Simulation summary

Crystal  Space group  System  Theory  Result
Co2ZrSi2  I4/mmm  +2.25% shear strain between [100] and [001]  DFT (r2SCAN)  electronic density of states near the Fermi level (within about 0.2 eV) 0.426 states/eV per atom
1T-titanium diselenide  -  external pressure of 4 GPa  vdW-DF-C09  electronic density of states near the Fermi level (within about 0.2 eV) 0.291 states/eV per atom; ⟨vF⟩ 4.501 10⁵ m/s
VMoN2  P-3m1  +2% uniaxial strain along [0001]  DFT-PBEsol  electronic density of states near the Fermi level (within about 0.2 eV) 0.474 states/eV per atom; ⟨vF⟩ 5.027 10⁵ m/s; E(ε) − E(0) 8.265 meV atom⁻¹; axial stress under uniaxial loading (tensile positive) 14.72 GPa
HfZrVO6  P3m1  -  DFT-PBEsol  electronic density of states near the Fermi level (within about 0.2 eV) 0.307 states/eV per atom; spin polarisation near the Fermi level 100 %; max. atomic spin moment ms 1.064 μ_B
ordered ZrTa0.5Nb0.5N2  P-6m2  -  DFT-PBEsol  electronic density of states near the Fermi level (within about 0.2 eV) 0.369 states/eV per atom; VRH shear modulus G 172.7 GPa; E_Hill 435.8 GPa; elastic stiffness coefficient c11 555.1 GPa; elastic stiffness coefficient c12 190.2 GPa; elastic stiffness coefficient c13 162.6 GPa
InBAsSb  Pmm2  external pressure of 3 GPa  DFT (r2SCAN)  electronic density of states near the Fermi level (within about 0.2 eV) 0.322 states/eV per atom; ⟨vF⟩ 7.740 10⁵ m/s
Ti2W5  Fmmm  +2% [100] uniaxial strain  LAK  electronic density of states near the Fermi level (within about 0.2 eV) 0.757 states/eV per atom
TiWNi2  P4/mmm  -  WC  electronic density of states near the Fermi level (within about 0.2 eV) 0.964 states/eV per atom; ⟨vF⟩ 2.916 10⁵ m/s
L12 Ag3In  -  -  r²SCAN+rVV10  electronic density of states near the Fermi level (within about 0.2 eV) 0.293 states/eV per atom; ⟨vF⟩ 12.78 10⁵ m/s
NbCrCN  P3m1  -  DFT-PBEsol  electronic density of states near the Fermi level (within about 0.2 eV) 0.485 states/eV per atom; ⟨vF⟩ 2.693 10⁵ m/s
Ag2CdIn  Pmm2  -  DFT (LDA)  electronic density of states near the Fermi level (within about 0.2 eV) 0.273 states/eV per atom; ⟨vF⟩ 11.31 10⁵ m/s
ordered Hf0.5Zr0.5SeTe  Pm  -0.8% [001] uniaxial strain  PBE+D3(BJ)  electronic density of states near the Fermi level (within about 0.2 eV) 0.215 states/eV per atom; E(ε) − E(0) 0.502 meV atom⁻¹; axial stress under uniaxial loading (tensile positive) -0.695 GPa